Calculated properties

rhombohedral CsBeBr₃ in R3m, neutral Cu interstitial, 35-atom cell, chemical potentials of the pure elements; N12 (remark: doubtful: it includes the strain energy of another functional's geometry); formation energy E_f: 2.76 eV